Relaxed structures from a DFT study of an O vacancy near the interface of orthorhombic HfO2(100) on amorphous SiO2

They can include metastable forms and reference structures, such as a clean host or a free molecule. Learned potentials proposed many of the starting structures, and made any amorphous part.

A periodic cell (Hf50O173Si37, charge +2), relaxed in r2SCAN:
260
Lattice="11.2608 0 0 0.0512 11.2991 0 0 0 25.829" pbc="T T T"
O 9.636 7.932 0.002
O 2.853 6.071 0.134
O 11.162 10.203 0.083
O 4.902 7.692 0.19
O 7.24 8.786 0.208
O 9.397 2.012 0.293
O 0.362 6.787 0.269
O 2.449 10.958 0.349
O 4.839 4.283 0.401
Hf 2.365 1.874 0.937
Hf 9.111 4.163 1.023
Hf 1.132 5.021 0.976
Hf 3.544 9.352 1.07
Hf 11.246 8.542 1.217
Hf 4.578 5.998 1.312
Hf 6.892 10.554 1.284
Hf 8.184 7.375 1.385
Hf 10.491 0.584 1.481
Hf 5.736 2.966 1.461
O 4.192 1.688 1.791
O 8.828 10.732 1.763
O 10.865 3.805 1.889
O 6.539 6.225 1.883
O 1.864 8.467 1.874
O 6.534 1.069 2.446
O 1.99 3.418 2.43
O 7.637 3.406 2.407
O 5.281 10.106 2.381
O 0.958 1.12 2.463
O 3.133 5.596 2.627
O 8.86 5.634 2.575
O 4.154 7.897 2.627
O 9.838 7.948 2.56
O 11.027 10.202 2.702
O 0.689 6.222 2.918
O 7.431 8.787 2.863
O 3.016 10.73 3.017
O 9.759 1.684 3.067
O 5.25 4.088 3.063
Hf 4.606 0.554 3.563
Hf 0.249 2.879 3.636
Hf 2.408 7.354 3.62
Hf 7.04 5.168 3.676
Hf 9.25 9.704 3.724
Hf 7.912 1.856 3.979
Hf 3.36 4.104 4.031
Hf 10.264 6.33 4.035
Hf 5.615 8.618 3.959
Hf 1.276 10.87 4.007
O 3.458 1.989 4.432
O 10.291 4.268 4.516
O 5.802 6.563 4.47
O 1.24 8.789 4.505
O 8.026 11.112 4.458
O 0.485 1.321 5.016
O 7.252 3.599 5.031
O 9.51 8.113 5.04
O 5.021 10.367 4.997
O 2.711 5.851 5.102
O 6.117 1.347 5.181
O 1.644 3.575 5.21
O 8.42 5.848 5.196
O 3.91 8.096 5.225
O 10.651 10.378 5.249
O 6.928 8.846 5.631
O 9.1 2.05 5.712
O 4.625 4.291 5.705
O 0.159 6.551 5.728
O 2.434 11.076 5.732
Hf 6.802 10.912 6.239
Hf 2.281 1.829 6.274
Hf 9.051 4.107 6.289
Hf 4.532 6.367 6.273
Hf 0.058 8.643 6.274
Hf 10.3 0.671 6.607
Hf 5.811 2.908 6.632
Hf 8.062 7.445 6.592
Hf 3.623 9.677 6.613
Hf 1.336 5.154 6.668
O 4.107 1.751 7.144
O 6.376 6.24 7.09
O 1.896 8.553 7.128
O 8.616 10.803 7.12
O 10.879 3.983 7.152
O 0.819 1.162 7.579
O 9.848 7.96 7.62
O 5.392 10.232 7.613
O 7.589 3.457 7.682
O 3.13 5.674 7.676
O 8.726 5.697 7.807
O 4.248 7.973 7.831
O 10.976 10.21 7.801
O 6.491 1.188 7.882
O 1.972 3.405 7.9
O 0.747 6.265 8.343
O 7.477 8.548 8.313
O 9.716 1.764 8.394
O 5.217 3.957 8.393
O 3.059 10.803 8.366
Hf 4.721 0.671 8.925
Hf 0.171 2.902 8.933
Hf 6.902 5.224 8.889
Hf 2.486 7.433 8.874
Hf 9.165 9.736 8.857
Hf 1.207 10.811 9.137
Hf 10.146 6.428 9.17
Hf 7.881 1.944 9.319
Hf 3.397 4.052 9.336
Hf 5.664 8.694 9.279
O 1.185 8.757 9.641
O 5.649 6.592 9.666
O 10.247 4.354 9.795
O 3.492 1.971 9.943
O 8.182 11.233 9.898
O 0.602 1.245 10.087
O 2.698 5.844 10.238
O 9.533 8.171 10.207
O 5.124 10.46 10.208
O 10.637 10.374 10.333
O 7.25 3.725 10.373
O 8.353 5.978 10.371
O 3.848 8.196 10.515
O 6.128 1.477 10.565
O 1.575 3.56 10.588
O 6.943 8.932 10.944
O 4.607 4.308 11.032
O 11.232 6.569 10.999
O 9.091 2.216 11.116
O 2.231 10.834 11.106
Hf 4.424 6.407 11.427
Hf 0.1 8.664 11.416
Hf 2.156 1.577 11.481
Hf 8.988 4.284 11.466
Hf 6.687 10.946 11.626
Hf 9.952 0.439 11.664
Hf 1.21 5.292 11.836
Hf 8.187 7.555 11.828
Hf 5.876 3.065 12.078
O 6.339 6.346 12.142
O 1.786 8.224 12.287
Hf 3.306 9.489 12.306
O 10.8 4.007 12.472
O 8.423 11.053 12.535
O 0.286 1.501 12.592
O 2.988 5.824 12.813
O 3.456 1.042 12.923
O 9.859 8.169 12.861
O 10.948 10.308 12.919
O 8.75 5.802 12.966
O 5.145 10.371 13.037
O 6.068 1.279 13.086
O 1.885 3.317 13.223
O 7.449 3.795 13.184
O 4.587 7.737 13.155
Si 0.273 2.901 13.378
O 7.258 8.258 13.527
O 4.545 3.455 13.572
Si 6.069 7.212 13.56
Si 4.767 0.527 13.738
O 0.78 5.866 13.763
Si 10.297 9.267 13.998
Si 7.794 5.134 14.121
O 2.689 9.878 14.177
Si 3.153 3.55 14.34
Si 2.26 6.15 14.308
O 6.468 5.994 14.606
O 10.959 2.709 14.827
O 0.294 8.727 14.841
O 9.145 9.568 15.098
O 2.882 4.912 15.156
O 2.526 7.459 15.194
Si 1.867 8.945 15.193
O 4.721 0.676 15.371
O 2.836 2.383 15.421
O 8.677 4.92 15.459
O 0.348 0.288 15.902
Si 11.034 1.772 16.136
Si 4.037 1.817 16.325
O 9.446 7.301 16.45
O 9.495 1.562 16.598
O 5.04 3.076 16.627
Si 9.159 8.896 16.583
Si 9.368 5.71 16.705
O 1.769 9.559 16.721
O 10.783 5.006 17.068
Si 0.498 10.484 17.114
O 0.596 2.631 17.23
O 7.734 9.099 17.392
O 10.37 9.651 17.376
O 7.476 2.947 17.461
O 3.502 1.397 17.811
Si 8.756 2.109 17.909
Si 6.005 3.402 17.873
Si 11.118 3.783 18.088
O 8.556 5.44 18.068
O 6.03 4.954 18.355
O 0.618 0.115 18.451
O 9.793 3.051 18.728
O 8.225 0.862 18.79
Si 7.052 8.801 18.842
Si 7.326 5.695 19.035
O 5.53 2.435 19.123
O 5.443 8.941 19.132
Si 4.061 1.729 19.297
O 0.79 4.251 19.297
O 7.3 7.275 19.255
O 1.288 6.839 19.629
O 0.797 9.385 19.881
O 7.747 9.819 19.908
O 4.243 0.304 20.022
Si 0.363 10.912 19.95
Si 8.55 11.19 20.026
Si 1.233 5.382 20.327
O 10.073 10.965 20.348
O 3.261 2.629 20.403
O 7.543 5.032 20.509
Si 1.576 8.161 20.515
O 3.146 8.536 20.5
Si 4.743 8.65 20.579
O 2.732 5.116 20.867
O 1.037 0.496 21.079
O 5.16 4.207 21.22
O 7.958 0.746 21.349
O 5.324 7.331 21.324
Si 3.592 3.885 21.411
Si 4.447 0.01 21.591
O 0.251 5.442 21.622
O 5.123 9.847 21.635
Si 6.608 4.629 21.747
Si 6.882 1.743 21.844
O 0.924 7.942 21.989
O 5.477 1.174 22.183
O 7.278 3.187 22.305
O 3.171 0.193 22.494
Si 1.624 0.634 22.564
Si 0.419 6.595 22.761
O 6.481 5.699 22.934
Si 5.476 6.994 22.904
O 3.38 3.7 23.009
O 1.433 2.13 23.14
O 4.067 6.715 23.607
O 10.317 6.691 23.622
O 1.051 10.894 23.644
O 6.171 8.227 23.702
O 1.608 6.269 23.786
Si 2.532 2.873 24.122
Si 2.796 7.008 24.614
O 3.358 1.788 24.963
O 2.639 8.54 25.104
Si 10.142 6.406 25.225
Si 5.85 8.709 25.193
Si 1.113 11.05 25.236
O 7.286 0.389 25.341
O 1.865 3.596 25.478
O 10.646 4.786 25.523
Si 7.953 1.758 25.567
O 5.2 10.128 25.619
O 7.196 3.125 25.652
O 0.57 1.231 25.755
O 8.568 5.834 25.781

A periodic cell (Hf50O173Si37, charge +2), relaxed in HSE06:
260
Lattice="11.2608 0 0 0.0512 11.2991 0 0 0 25.829" pbc="T T T"
O 2.942 6.094 0.006
O 5.091 4.464 0.102
O 9.734 8.06 0.122
O 8.672 0.736 0.234
O 0.543 6.976 0.151
O 4.997 7.798 0.239
O 11.261 10.099 0.231
O 7.307 8.98 0.303
O 2.471 11.085 0.274
Hf 9.256 4.335 0.7
Hf 5.368 2.78 0.949
Hf 1.211 5.18 0.947
Hf 2.16 1.867 1.005
Hf 6.883 10.946 1.044
Hf 3.617 9.424 1.055
O 7.565 3.118 1.205
Hf 4.628 5.987 1.239
Hf 8.175 7.447 1.395
Hf 0.055 8.439 1.423
Hf 10.286 0.362 1.487
O 10.932 3.842 1.739
O 6.548 6.259 1.797
O 3.973 1.657 1.893
O 1.977 8.57 1.889
O 8.616 10.494 2.033
O 5.445 10.146 2.307
O 0.838 1.039 2.446
O 6.422 1.174 2.52
O 1.957 3.349 2.495
O 8.775 5.505 2.516
O 3.035 5.578 2.464
O 4.196 7.896 2.617
O 9.793 7.859 2.637
O 5.222 4.124 2.761
O 0.631 6.394 2.771
O 10.912 10.142 2.785
O 9.636 1.737 2.903
O 3.045 10.709 3.019
O 7.457 8.396 3.141
Hf 0.182 2.836 3.546
Hf 4.613 0.556 3.574
Hf 6.917 5.226 3.574
Hf 2.455 7.358 3.6
Hf 9.13 9.564 3.825
Hf 3.393 4.064 3.938
Hf 5.624 8.624 3.944
Hf 7.885 1.681 3.975
Hf 10.184 6.264 4.008
Hf 1.26 10.821 3.987
O 3.528 2.005 4.5
O 10.319 4.244 4.466
O 5.729 6.542 4.455
O 1.237 8.758 4.482
O 7.377 3.529 4.614
O 7.984 11.033 4.573
O 0.452 1.286 4.971
O 2.749 5.792 4.997
O 5.013 10.359 5.01
O 9.509 7.999 5.12
O 1.648 3.541 5.171
O 8.365 5.792 5.167
O 3.88 8.079 5.214
O 6.135 1.32 5.269
O 10.63 10.306 5.289
O 4.712 4.275 5.597
O 0.187 6.505 5.639
O 9.103 1.994 5.67
O 6.891 8.817 5.703
O 2.412 11.061 5.708
Hf 2.226 1.808 6.241
Hf 9.01 4.035 6.197
Hf 4.504 6.343 6.246
Hf 11.298 8.576 6.276
Hf 6.762 10.862 6.316
Hf 10.273 0.611 6.607
Hf 5.68 2.839 6.647
Hf 1.299 5.098 6.61
Hf 8.033 7.386 6.607
Hf 3.589 9.649 6.61
O 10.829 3.957 7.106
O 6.338 6.218 7.08
O 1.877 8.528 7.117
O 4.032 1.733 7.198
O 8.586 10.8 7.181
O 7.492 3.429 7.526
O 0.774 1.133 7.562
O 3.081 5.641 7.603
O 9.826 7.918 7.642
O 5.335 10.192 7.654
O 8.693 5.64 7.791
O 4.216 7.936 7.821
O 10.947 10.168 7.816
O 6.419 1.146 7.945
O 1.92 3.379 7.892
O 0.713 6.237 8.293
O 7.458 8.518 8.328
O 9.67 1.766 8.371
O 5.159 3.94 8.38
O 3.017 10.772 8.363
Hf 2.45 7.383 8.846
Hf 0.128 2.865 8.909
Hf 6.866 5.177 8.852
Hf 9.147 9.685 8.874
Hf 4.662 0.614 8.972
Hf 1.173 10.773 9.147
Hf 10.121 6.379 9.159
Hf 7.849 1.879 9.319
Hf 3.35 3.994 9.346
Hf 5.635 8.649 9.288
O 1.175 8.722 9.639
O 5.64 6.556 9.656
O 10.239 4.322 9.79
O 8.195 11.212 9.938
O 3.462 1.941 9.976
O 0.57 1.219 10.08
O 2.683 5.796 10.21
O 9.521 8.123 10.219
O 5.089 10.414 10.246
O 7.242 3.674 10.311
O 10.62 10.332 10.342
O 8.33 5.936 10.353
O 3.829 8.145 10.504
O 6.109 1.432 10.607
O 1.556 3.522 10.602
O 6.935 8.916 10.939
O 4.596 4.273 11.021
O 11.232 6.533 10.976
O 9.065 2.19 11.107
O 2.211 10.812 11.108
Hf 8.96 4.246 11.444
Hf 4.405 6.365 11.411
Hf 0.082 8.623 11.414
Hf 2.107 1.54 11.505
Hf 9.908 0.407 11.662
Hf 6.656 10.911 11.667
Hf 1.185 5.254 11.841
Hf 8.17 7.523 11.818
Hf 5.842 3.027 12.092
O 6.32 6.333 12.128
O 1.767 8.205 12.289
Hf 3.29 9.451 12.307
O 10.769 3.985 12.48
O 0.239 1.49 12.596
O 8.391 11.052 12.563
O 2.96 5.807 12.798
O 3.415 1.028 12.948
O 8.729 5.777 12.936
O 9.842 8.15 12.866
O 10.928 10.285 12.902
O 6.022 1.261 13.122
O 4.567 7.71 13.138
O 5.108 10.359 13.061
O 7.423 3.786 13.164
O 1.844 3.289 13.264
Si 0.23 2.881 13.398
Si 6.05 7.195 13.544
O 7.236 8.239 13.512
O 4.506 3.442 13.562
Si 4.719 0.51 13.77
O 0.763 5.852 13.755
Si 10.29 9.257 13.992
Si 7.777 5.128 14.1
O 2.679 9.86 14.174
Si 2.239 6.15 14.297
Si 3.131 3.543 14.358
O 6.448 5.977 14.583
O 10.901 2.686 14.841
O 0.285 8.736 14.845
O 2.871 4.92 15.146
O 9.156 9.594 15.096
O 2.495 7.456 15.192
Si 1.853 8.951 15.205
O 4.685 0.656 15.401
O 8.676 4.954 15.431
O 2.86 2.406 15.475
O 0.382 0.338 15.944
Si 11.04 1.807 16.186
Si 4.056 1.819 16.369
O 9.446 7.34 16.443
O 5.107 3.039 16.642
Si 9.196 8.938 16.583
O 9.533 1.562 16.719
Si 9.372 5.747 16.672
O 1.771 9.592 16.724
O 10.797 5.07 17.035
O 0.617 2.718 17.224
Si 0.522 10.536 17.153
O 7.787 9.173 17.396
O 10.406 9.682 17.383
O 7.517 2.919 17.565
O 3.527 1.427 17.868
Si 6.037 3.397 17.906
Si 8.827 2.146 18.032
O 8.563 5.45 18.024
Si 11.155 3.88 18.081
O 6.054 4.964 18.339
O 0.593 0.211 18.479
O 9.859 3.151 18.768
Si 7.154 8.847 18.853
O 8.368 0.945 19.01
Si 7.348 5.717 19.003
O 5.537 2.47 19.163
O 7.348 7.299 19.197
O 5.561 9.028 19.167
O 0.83 4.392 19.268
Si 4.082 1.766 19.358
O 1.448 6.944 19.605
O 1.087 9.532 19.793
O 7.907 9.81 19.931
Si 0.488 10.991 20.002
O 4.248 0.349 20.105
Si 8.688 11.179 20.168
Si 1.286 5.5 20.316
O 3.296 2.678 20.466
O 7.574 5.072 20.477
Si 1.742 8.267 20.479
O 10.215 10.921 20.475
O 3.322 8.551 20.575
Si 4.91 8.7 20.623
O 2.742 5.153 20.914
O 1.155 0.556 21.168
O 5.188 4.292 21.243
Si 3.634 3.948 21.448
O 5.533 7.403 21.36
O 8.047 0.645 21.53
O 0.27 5.649 21.576
Si 4.537 0.022 21.652
Si 6.668 4.647 21.726
O 5.304 9.904 21.66
O 0.979 8.142 21.902
Si 6.996 1.707 21.952
O 5.549 1.203 22.229
O 7.339 3.198 22.224
O 3.271 0.051 22.595
Si 1.745 0.565 22.67
Si 0.487 6.813 22.697
O 6.593 5.698 22.937
Si 5.648 7.031 22.934
O 3.442 3.783 23.057
O 1.739 1.999 23.4
O 4.207 6.822 23.59
O 10.415 6.995 23.586
O 1.719 6.47 23.658
O 1.032 10.857 23.687
O 6.367 8.216 23.784
Si 2.745 2.963 24.259
Si 2.905 7.115 24.549
O 8.831 3.102 24.909
O 2.804 8.626 25.101
Si 10.258 6.655 25.172
Si 5.965 8.776 25.228
O 3.726 2.156 25.274
Si 1.05 11.038 25.281
O 10.806 5.051 25.414
O 6.433 1.474 25.521
O 1.851 3.59 25.527
O 5.324 10.241 25.502
Si 7.922 2.114 25.726
O 8.662 6.049 25.663
O 0.38 1.182 25.789

A periodic cell (Hf50O173Si37, charge +1, net moment 1 μB), relaxed in HSE06:
260
Lattice="11.2608 0 0 0.0512 11.2991 0 0 0 25.829" pbc="T T T"
O 9.265 1.8 0.05
O 11.153 10.206 0.009
O 2.859 6.012 0.143
O 4.925 7.647 0.219
O 0.339 6.775 0.277
O 7.225 8.858 0.252
O 4.868 4.184 0.371
O 2.432 10.915 0.367
Hf 2.351 1.832 0.946
Hf 9.058 4.161 0.932
Hf 1.077 4.978 0.957
Hf 3.526 9.294 1.076
Hf 11.234 8.564 1.171
Hf 6.774 10.694 1.225
Hf 5.81 2.823 1.339
Hf 4.594 5.887 1.291
Hf 10.391 0.588 1.389
Hf 8.176 7.388 1.375
O 8.72 10.714 1.707
O 4.189 1.629 1.772
O 10.829 3.688 1.801
O 6.542 6.192 1.851
O 1.834 8.432 1.877
O 7.631 3.326 2.345
O 0.899 1.083 2.418
O 1.967 3.386 2.426
O 5.292 10.052 2.372
O 8.84 5.588 2.537
O 9.859 7.905 2.528
O 6.439 1.024 2.638
O 3.156 5.558 2.628
O 4.126 7.867 2.628
O 10.954 10.197 2.639
O 0.682 6.124 2.907
O 9.714 1.635 3.028
O 5.253 4.021 2.981
O 7.456 8.635 2.962
O 2.994 10.693 2.997
Hf 4.569 0.512 3.581
Hf 0.217 2.831 3.584
Hf 7.009 5.105 3.619
Hf 2.389 7.296 3.6
Hf 9.207 9.654 3.692
Hf 5.612 8.555 3.945
Hf 7.887 1.805 3.979
Hf 3.375 4.056 4.002
Hf 10.24 6.281 4.001
Hf 1.23 10.831 3.955
O 3.461 1.965 4.436
O 10.273 4.224 4.486
O 5.78 6.498 4.451
O 1.216 8.751 4.475
O 8.032 11.062 4.486
O 0.473 1.281 4.981
O 7.245 3.553 5
O 9.502 8.075 5.024
O 5.016 10.316 4.988
O 2.706 5.801 5.088
O 1.638 3.531 5.194
O 8.408 5.805 5.171
O 3.899 8.047 5.219
O 10.643 10.337 5.222
O 6.121 1.296 5.256
O 9.101 2.02 5.703
O 4.629 4.252 5.683
O 0.148 6.513 5.696
O 6.897 8.796 5.652
O 2.423 11.046 5.687
Hf 2.258 1.786 6.246
Hf 0.039 8.6 6.242
Hf 6.788 10.854 6.245
Hf 9.033 4.067 6.258
Hf 4.519 6.32 6.253
Hf 10.283 0.627 6.582
Hf 5.793 2.865 6.63
Hf 1.321 5.109 6.64
Hf 8.051 7.397 6.571
Hf 3.6 9.637 6.587
O 10.857 3.959 7.14
O 6.364 6.207 7.083
O 1.877 8.523 7.108
O 8.604 10.787 7.133
O 4.075 1.739 7.155
O 0.791 1.135 7.556
O 9.83 7.929 7.607
O 5.359 10.203 7.611
O 7.568 3.426 7.667
O 3.108 5.641 7.655
O 8.711 5.663 7.797
O 4.226 7.943 7.82
O 10.961 10.176 7.782
O 6.459 1.156 7.913
O 1.941 3.38 7.904
O 0.73 6.24 8.318
O 7.466 8.527 8.301
O 3.032 10.78 8.338
O 9.7 1.744 8.383
O 5.201 3.937 8.39
Hf 2.463 7.395 8.848
Hf 9.156 9.698 8.843
Hf 4.686 0.637 8.918
Hf 0.143 2.866 8.914
Hf 6.885 5.192 8.874
Hf 1.187 10.78 9.123
Hf 10.135 6.392 9.156
Hf 7.861 1.912 9.313
Hf 3.379 4.011 9.328
Hf 5.648 8.664 9.26
O 1.176 8.73 9.63
O 5.644 6.571 9.656
O 10.251 4.329 9.805
O 8.202 11.215 9.913
O 3.479 1.945 9.956
O 0.593 1.219 10.073
O 2.686 5.808 10.22
O 9.529 8.136 10.199
O 5.11 10.43 10.204
O 10.631 10.339 10.319
O 7.243 3.699 10.367
O 8.348 5.947 10.361
O 3.837 8.162 10.493
O 6.123 1.451 10.572
O 1.574 3.522 10.615
O 6.94 8.919 10.924
O 4.604 4.288 11.018
O 11.228 6.539 10.99
O 9.077 2.199 11.107
O 2.226 10.817 11.085
Hf 4.407 6.377 11.404
Hf 0.087 8.633 11.407
Hf 2.126 1.548 11.49
Hf 8.974 4.257 11.462
Hf 9.916 0.41 11.64
Hf 6.671 10.926 11.622
Hf 1.186 5.247 11.835
Hf 8.17 7.534 11.81
Hf 5.856 3.045 12.078
O 6.326 6.337 12.123
O 1.779 8.212 12.265
Hf 3.305 9.465 12.27
O 10.773 3.973 12.502
O 8.4 11.047 12.539
O 0.247 1.478 12.582
O 2.969 5.786 12.794
O 3.428 1.014 12.935
O 9.833 8.164 12.858
O 10.925 10.288 12.894
O 8.729 5.787 12.951
O 5.129 10.362 13.028
O 6.045 1.264 13.077
O 4.569 7.714 13.123
O 7.424 3.793 13.19
O 1.832 3.259 13.299
Si 0.218 2.851 13.415
O 4.494 3.417 13.549
Si 6.05 7.202 13.534
O 7.236 8.245 13.508
Si 4.749 0.514 13.739
O 0.771 5.837 13.753
Si 10.282 9.264 13.989
Si 7.772 5.142 14.113
O 2.692 9.851 14.138
Si 2.251 6.114 14.288
Si 3.133 3.505 14.371
O 6.434 5.988 14.581
O 10.833 2.62 14.836
O 0.292 8.721 14.809
Si 1.869 8.918 15.144
O 9.163 9.612 15.11
O 2.871 4.889 15.15
O 2.519 7.432 15.156
O 4.755 0.676 15.368
O 2.876 2.366 15.494
O 8.648 4.989 15.464
O 0.336 0.305 15.939
Si 10.965 1.758 16.2
Si 4.128 1.829 16.351
O 9.448 7.366 16.415
O 5.109 3.131 16.533
Si 9.19 8.956 16.605
Si 9.37 5.782 16.69
O 1.806 9.541 16.662
O 9.477 1.51 16.794
O 10.785 5.063 17.015
Si 0.567 10.474 17.107
O 0.555 2.674 17.223
O 7.521 3.091 17.425
O 10.436 9.662 17.378
O 7.801 9.192 17.464
Si 6.04 3.597 17.767
O 3.707 1.386 17.867
Si 8.723 2.23 18.025
Si 11.124 3.868 18.065
O 8.613 5.587 18.091
O 6.083 5.175 18.172
O 0.823 0.042 18.449
O 9.804 3.192 18.753
Si 7.118 8.936 18.93
O 8.087 1.151 19.048
Si 7.338 5.828 19.006
O 5.531 2.782 19.063
O 0.835 4.359 19.231
O 5.507 9.08 19.211
Si 4.247 1.855 19.335
O 7.346 7.397 19.328
O 1.407 6.905 19.648
Si 0.411 10.929 19.934
O 0.64 9.355 19.98
O 7.814 9.979 19.971
Si 8.513 0.084 20.169
O 4.738 0.562 20.16
O 10.127 11.212 20.178
Si 1.288 5.438 20.311
O 3.288 2.644 20.397
O 7.474 5.058 20.427
Si 1.609 8.232 20.545
O 3.139 8.754 20.463
Si 4.742 8.79 20.626
O 2.757 5.113 20.882
O 1.128 0.439 21.079
O 5.161 4.19 21.315
O 5.237 7.425 21.346
Si 3.598 3.875 21.439
O 8.173 0.742 21.644
O 0.277 5.501 21.584
Si 4.696 0.176 21.726
Si 6.638 4.617 21.722
O 5.136 9.927 21.727
O 1.051 7.945 22.041
O 7.399 3.269 22.312
O 3.307 0.439 22.428
Si 1.723 0.656 22.546
Si 7.222 1.703 22.453
O 5.759 1.119 22.558
Si 0.469 6.606 22.763
O 6.524 5.759 22.852
Si 5.481 7.009 22.892
O 3.331 3.683 23.026
O 1.385 2.123 23.133
O 4.101 6.678 23.635
O 10.361 6.725 23.61
O 1.23 10.87 23.626
O 6.185 8.211 23.733
O 1.628 6.223 23.802
Si 2.483 2.85 24.126
Si 2.821 6.952 24.629
O 3.297 1.751 24.956
O 2.657 8.478 25.126
Si 7.838 1.951 25.197
Si 10.142 6.436 25.209
Si 5.851 8.676 25.223
Si 1.136 11.05 25.213
O 7.399 3.441 25.545
O 1.836 3.569 25.483
O 10.62 4.796 25.49
O 5.179 10.1 25.592
O 0.568 1.215 25.726
O 6.671 1.038 25.801
O 8.584 5.896 25.763
O 9.634 7.971 25.802
